Calculated properties

Q: What does HSEsol give for TiNbRu3Ga in Amm2 (-3% uniaxial strain along [001])?
A: The mean density of states in a window of roughly ±0.2 eV centred on EF is 0.112 states/eV per atom, the ΔE vs. the undeformed cell is 13.99 meV atom⁻¹ and the axial stress under uniaxial loading (tensile positive) is -10.57 GPa.

Task: estimate the r²SCAN+rVV10 result for HfTi2Te6 in P-31m.
Answer: mean density of states in a window of roughly ±0.2 eV centred on EF 0.400 states/eV per atom

Task: estimate the rev-vdW-DF2 result for orthorhombic Ca2BiSb2 in Immm (biaxially strained by +2.4% in the (100) plane).
Answer: mean density of states in a window of roughly ±0.2 eV centred on EF 0.464 states/eV per atom, ΔE vs. the undeformed cell 6.693 meV atom⁻¹ and mean biaxial stress (tension positive) 1.328 GPa

Task: estimate the r2SCAN result for ZnLaSn in I4/mmm (remark: doubtful: the average over energy may be far from the value at the Fermi level itself, and can even change the other way).
Answer: mean density of states in a window of roughly ±0.2 eV centred on EF 0.419 states/eV per atom

Task: estimate the r2SCAN result for tetragonal Co2HfSi2 in I4/mmm (+2% biaxial strain parallel to (110), zero out-of-plane strain).
Answer: mean density of states in a window of roughly ±0.2 eV centred on EF 0.447 states/eV per atom, ΔE vs. the undeformed cell 15.73 meV atom⁻¹ and mean biaxial stress (tension positive) 9.181 GPa

Task: estimate the HSE06+D3(BJ) result for trigonal Hf3Se5Te in P3m1.
Answer: mean density of states in a window of roughly ±0.2 eV centred on EF 0.078 states/eV per atom

Q: What does vdW-DF-cx give for TiCu2Ga in P4/mmm?
A: The mean density of states in a window of roughly ±0.2 eV centred on EF is 0.977 states/eV per atom and the average vF is 3.196 10⁵ m/s.

Q: What does rVV10 give for ZnTi5 in P-6m2?
A: The mean density of states in a window of roughly ±0.2 eV centred on EF is 1.016 states/eV per atom.